DFT results

KB4O6Br (space group P3, #143) by DFT-r2SCAN -> heat of formation -2.4 eV/atom
RaPtCu (space group P63/mmc) by r²SCAN+rVV10 -> heat of formation -0.4 eV/atom
CsBr2F (space group P4mm, #99) by DFT-r2SCAN -> heat of formation -1.5 eV/atom
ThSnBr6 (space group P-31c, #163) by r²SCAN+rVV10 -> heat of formation -1.5 eV/atom
Na3VO4 (space group Pnma), no spin by DFT-r2SCAN -> heat of formation -2.3 eV/atom [measured: Na3VO4 (phase not stated): formation enthalpy = -1763.5 kJ/mol (298 K)]
ScTiV2Ge2 (space group P4mm, #99) by DFT-r2SCAN -> heat of formation -0.6 eV/atom
CsPt (space group R-3m, #166) by optB86b-vdW -> heat of formation -0.1 eV/atom
KIrPtSb2 (space group I-4m2, #119) by r²SCAN+rVV10 -> heat of formation -0.4 eV/atom